First-principles data

compound	symmetry	functional	result
AcCsO₂	P6₃/mmc	r²SCAN	computed Eg^dir 3.29 eV; computed electronic band gap Eg with SOC included 3.06 eV
Al₂Sr₃Zn₉	Immm	r²SCAN	C_abs/V of a small sphere in water (400–700 nm) 15 μm²/μm³; C_abs/V of a small sphere in water (700–1350 nm) 3.8 μm²/μm³
CuMnTe2	P-4m2	r²SCAN+rVV10	magnitude of the spin contribution to the copper magnetic moment in the presence of SOC 0.15 μB; magnitude of the spin contribution to the manganese magnetic moment in the presence of SOC 4.17 μB; net spin magnetic moment including spin–orbit interaction 4.03 μB per formula unit
Au₂Cu₂Hf	R-3m	r²SCAN	Drude plasma frequency 5.84 eV; root mean square (RMS) electron velocity on the Fermi surface 6.74 ×10⁵ m/s; product of resistivity and mean free path 10.3 ×10⁻¹⁶ Ω m²; minimum unscreened plasma frequency 5.09 eV; maximum plasma frequency 6.18 eV; resistivity × MFP along the best axis 9.26 ×10⁻¹⁶ Ω m²